Calculations on substitutional Hg on the Hf site (Hg_Hf) in monoclinic HfO2 (P21/c, #14) (net spin 1 μB at charge -1 and 0 μB at charge -2) with r2SCAN (remark: such values missed their lab check) yield a PL FWHM (0 K, electron capture, initial charge -1) of 0.47 eV.
Calculations on a C monovacancy (V_C) in 4H-SiC (on the quasi-cubic site of C, net spin 1 μB at charge +1 and 0 μB at charge 0, in a metastable form at charge 0) with HISS (remark: a lower electronic state was found; such values missed their lab check) yield a PL FWHM (0 K, electron capture, initial charge +1) of 0.42 eV and a free-to-bound emission linewidth at 0 K (hole capture in charge state 0) of 0.47 eV.